Calculated properties

crystal	space group	theory	calculated VBM–CBM gap [eV]
K3SrHf2W2O12	P-4m2	r2SCAN+rVV10	0.00
YbLu3AlSiO9	P2_1/c	r²SCAN	0.00
ordered In2Te3.5Se1.5	Pm	G0W0 with spin-orbit coupling	1.17
Si17C18	Cm	DD-RSH-CAM	2.90